Task: estimate the DFT-PBEsol result for Cd6ZnHgSe8 (P1).
Answer: average electron effective mass 0.04 m₀

Q: What does DFT-r2SCAN give for Cd3 S1 Se2 (Imm2)?
A: The calculated minimum direct band gap is 1.140 eV.

Q: What does DFT-PBE give for Ga_B⁰ (site 4 of 5) in As6 B5 Ga1 (Cm) (36-atom cell)?
A: The average displacement of first-nearest-neighbor atoms away from the defect site is 0.232 Å and the max. displacement of host atoms is 0.266 Å.

Task: estimate the DFT-PBEsol result for ordered Na0.5Li0.5NbO3 (C2/c).
Answer: atomic volume 13.1 Å^3/atom

Task: estimate the DFT-PBEsol result for the (11-20) facet of ordered InP0.5Sb0.5 (R3m) (6.6 Å film).
Answer: valence band maximum below the vacuum level 4.86 eV

Q: What does MS2 give for the (001) facet of H1 Li4 P1 (I41/a) (9.0 Å film)?
A: The calculated minimum direct band gap is 1.935 eV.

Q: What does DFT-r2SCAN give for the (100) facet of calcium copper silicide (CaCu2Si2) (I4/mmm) (8.1 Å film) (remark: doubtful: it includes the strain energy of another functional's geometry)?
A: The surface energy is 1.34 J/m2.

Q: What does r2SCAN+D3(BJ) give for a two-dimensional (2D) nanosheet of Bi1 Cl1 Te1 (P63mc) (2 layers)?
A: The orientationally averaged effective hole mass (harmonic average) is 1.528 m₀.

Task: estimate the DFT-PBE result for MoGeSi (Pmn21).
Answer: density of states within about 0.4 eV of the Fermi energy 0.119 states/eV per atom

Task: estimate the DFT-PBEsol result for the (110) facet of intermetallic TiRuNiGa (P4mm) (4.3 Å film).
Answer: work function Φ 4.64 eV

Q: What does DFT-PBE give for the (010) facet of ordered Hf0.5Ti0.5Si2 (Amm2) (7.2 Å film) (remark: doubtful: it includes the strain energy of another functional's geometry)?
A: The surface energy is 1.88 J/m2.

Q: What does AM05 give for Sb_Sn in rocksalt SnP (Fm-3m) (1 in 16) (remark: doubtful: it includes the strain energy of another functional's geometry)?
A: The substitution energy is 0.22 eV.

Q: What does DFT-PBE give for the (10-10) facet of hexagonal close-packed Pt (9.6 Å film)?
A: The surface energy is 1.08 J/m2.
In the lab, Pt (Fm-3m) shows a mean surface energy of 2.28 J/m² (polycrystal).

Task: estimate the DFT-PBE result for In_Sb⁰ (next to 3 Al and 1 In) in ordered In0.4Ga0.2Al0.4Sb (Cm) (30-atom cell).
Answer: average displacement of first-nearest-neighbor atoms away from the defect site -0.039 Å and max. displacement of host atoms 0.115 Å

Q: What does DFT (LDA) give for the (100) facet of indium aluminum arsenide (InAl2As3) (I-4m2) (6.1 Å film)?
A: The average nearest-neighbor distance ⟨d_NN⟩ is 2.475 Å, the vertical distance between the film's topmost and bottommost nuclei is 4.697 Å and the closest atom–atom distance is 2.435 Å.

Q: What does HSE03 give for tungsten molybdenum silicide (WMo2Si6) (C222)?
A: The calculated largest energy gap near the Fermi level is 0.275 eV and the calculated ε(lowest unoccupied) − ε(highest occupied) is 0.275 eV.

Task: estimate the DFT-PBE result for O_N (site 2 of 2) in β-Si3N4 (4.17% O) (remark: doubtful).
Answer: total spin magnetic moment of the cell 0.497 μB and largest local magnetic moment (spin contribution) 0.019 μB

Q: What does MACE-MPA-0 (machine-learned potential) give for Ag1 Br1 Cl5 Cs2 In1 (I4mm)?
A: The bulk modulus B_0 is 22 GPa.

Q: What does DFT-PBEsol give for Ag2 I1 In1 N2 (I-4m2)?
A: The a-axis lattice constant is 4.258 Å, the unit-cell parameter c is 11.40 Å, the density ρ is 7.797 g/cc, the average nearest-neighbor distance ⟨d_NN⟩ is 2.343 Å and the closest atom–atom distance is 2.198 Å.

Task: estimate the DFT-PBE result for the (001) surface of rock-salt InN (Fm-3m) (4.7 Å film) (remark: doubtful: it includes the strain energy of another functional's geometry).
Answer: surface energy 0.66 J/m2

Task: estimate the DFT-r2SCAN result for H_i⁰ in ordered Si2.5Ge0.5C2 (Cm) (30-atom cell).
Answer: density of states within about 0.4 eV of the Fermi energy 0.048 states/eV per atom

Task: estimate the SevenNet-l3i5 (machine-learned potential) result for the (11-20) facet of ordered ZnS0.5Se0.5 (R3m) (3.9 Å film).
Answer: surface energy 0.30 J/m2

Task: estimate the DFT-r2SCAN result for Al3 As2 Sb1 (Cmc21) (remark: doubtful: it includes the strain energy of another functional's geometry).
Answer: heat of formation -0.49 eV atom⁻¹

Q: What does DFT-PBE give for a neutral Co vacancy in C15 NbCo2 (Fd-3m) (24-atom cell)?
A: The density of states within about 0.4 eV of the Fermi energy is 1.609 states/eV per atom and the degree of spin polarisation around E_F is -0.84 %.